Computed values

compound, case, theory, remark, result
Si(001)-2×1 with all other surface sites capped by H, "band of the Ge-H stretch of GeH bonded to Ge and two Si (one mode per cell) at the reacting site after the step SiH3CH3(g) → SiH2CH3* + H* (at the two atoms of one dimer (bare Ge and bare Ge)), cell area 2.4 nm²", GGA-PBEsol, "not checked against measurements; the product may have lower forms; rough, from few k-points", in-plane IR intensity per cell (x + y) 37 km/mol
β-Si3N4(0001) surface terminated with 6.0 NH2 and 6.0 NH per nm², "band of the N-H stretch of hydrogen-bonded NH bonded to two Si (the higher in wavenumber of 2 such; one mode per cell) at the reacting site after the step N-H* + SiMe3Cl → N-SiMe2Cl* + CH4, cell area 1.5 nm²", rev-vdW-DF2, not checked against measurements; the product may have lower forms, IR intensity per cell with the field normal to the surface 22 km/mol
"hydroxylated monoclinic HfO2(-111), with 2.3 terminal OH and 2.3 bridging OH per nm²", "band of the O-H stretch of OH bonded to Hf (one mode per cell) at the reacting site before the step OH* + EtSH → SEt* + H2O, 1.3 nm² cell", GGA-PBEsol, "not checked against measurements; rough, from few k-points", in-plane IR intensity per cell (x + y) 9.7 km/mol
α-cristobalite SiO2(101) with 4.9 single silanols per nm², "band of the wag of NH2 bonded to Hf (mixed with the Hf-N stretch of NH2 bonded to Hf; one mode per cell) at the reacting site after the step O-HfCl3* + NH3 → O-HfCl2(NH2)* + HCl (earlier: HfCl4 binds at O-H and loses Cl as HCl), 1.6 nm² cell", GGA-PBEsol, "not checked against measurements; the product may have lower forms; less sure, as it couples to atoms that were held; rough, from few k-points", in-plane IR intensity per cell (x + y) 160 km/mol
"OH/H-terminated Ge(100)-(2×1) (one of each per dimer, all OH on the same side of the dimer row)", "band of the Hf-N stretch of N bonded to two C and Hf (mixed with the rock of CH3 bonded to C; rock of CH3 bonded to N; the highest in wavenumber of 3 such; one mode per cell) at the reacting site after the step O-H* + Hf(NEtMe)4 → O-Hf(NEtMe)3* + HNEtMe, cell area 1.3 nm²", rev-vdW-DF2, not checked against measurements; the product may have lower forms, IR intensity per cell with the field normal to the surface 8.5 km/mol